DFT results

When sodium palladium sulfide (Na2PdS2) (Cmc21, orthorhombic) is calculated with r²SCAN, the mean Bader basin volume V_Bader of Na is 9.5 Å^3, the mean Bader basin volume V_Bader of Pd is 21.5 Å^3 and the mean Bader basin volume V_Bader of S is 29.6 Å^3.